{"formula": "BAs", "sg": "P6_3/mmc, no. 194", "case": "+3% biaxial strain in the (0001) plane", "xc": "GFN1-xTB (tight binding)", "energy relative to the unstrained structure [meV per atom]": 47.51, "half-trace of the in-plane stress tensor (compression negative) [GPa]": 13.57}
{"formula": "Cs4ZrGeCl12", "sg": "R-3m, no. 166", "xc": "PET-OMat-S (machine-learned potential)", "B0 [GPa]": 9}